formula, symmetry, case, functional, remark, result
Ga7AlAs8, F-43m, "Ni on Al's site, an ordered alloy", DD-RSH-CAM, this charge state isn't settled, "d_min(Ni–As), q = -1 2.45 Å; off-center displacement of Ni (charge state -1) 0.08 Å"
luzonite Ga₃AlAs₄, "P4̄3m, #215", "Ni_Ga defect, alloy with an ordered atomic arrangement", HSE, -, "d_min(Ni–As), q = 0 2.37 Å; off-center displacement of Ni (charge state 0) 0.02 Å; d_min(Ni–As), q = -1 2.38 Å; off-center displacement of Ni (charge state -1) 0.14 Å; d_min(Ni–As), q = -2 2.36 Å; off-center displacement of Ni (charge state -2) 0.01 Å"